Calculated properties

| Compound | Space group | Theory | Result |
|---|---|---|---|
| La2Mg3N4 | C2/m | r2SCAN | ΔE_f -1.0 eV/atom |
| Hg2ZnO3 | Pc | r2SCAN+rVV10 | V/N 14 Å³ per atom |
| Hf8N5 | P-4m2, no. 115 | r2SCAN | bulk modulus B 213 GPa |
| TiNb2O6 | P42/mnm | r2SCAN+U | V/N 11 Å³ per atom |
| Cu4IrO4 | I4/mmm, no. 139 | r2SCAN | V/N 13 Å³ per atom |
| MnAl2VSe5 | P3m1, no. 156 | r2SCAN | maximum local magnetic moment 4.35 μB; J_s 0.00 T; energy by which FM order is favored over the best competing order -38.4 meV per magnetic atom |
| TaAs | P-6m2 | PBEsol | crystal density 12.50 g/cm^3; E_hull (compound itself excluded from the hull) -58 meV atom⁻¹; DOS at the Fermi level 0.14 per eV per atom |
| YNbF6 | R-3m | r2SCAN | calculated band gap 1.4 eV |